Simulation summary

crystal  space group  system  functional  remark  result
Y₄ScN₅  I4/m  at the lattice parameters of ScIn₄N₅  DFT-HSE06  -  calculated band gap Eg 0.79 eV
Sc2HfN3  P-3m1  -  DFT-HSE06  -  density of electronic states g(E) within roughly 0.2 eV on either side of the Fermi level 0.143 states/eV per atom; VRH shear modulus G 184.2 GPa; E_Hill 438.7 GPa; C11 486.8 GPa; C12 113.2 GPa; C13 112.4 GPa
Zn₃BeS₂Se₂  Cmm2  (001) in-plane biaxial strain of +1%, no out-of-plane cell relaxation  DD-PBE0  -  calculated band gap Eg 3.30 eV
Cd3ZnS4  Amm2  -  DFT (LDA)  -  calculated band gap Eg 1.27 eV
InTaHf₂C  P4/mmm  -  DFT-HSE06  without LO-TO splitting  maximum zone-center phonon frequency (no LO-TO splitting) 687 cm⁻¹
Zn₄SSe₃  P4̄3m  under an applied pressure of 6 GPa  AM05  -  mean atomic volume 20.6 Å³ per atom
W₃Ta₂CN₄  P6̄m2  -  DFT-r2SCAN  -  mean atomic volume 10.6 Å³ per atom
Rh5Co  P4/mmm  at 3 GPa  PET-OMat-S (machine-learned potential)  -  mean atomic volume 13.3 Å³ per atom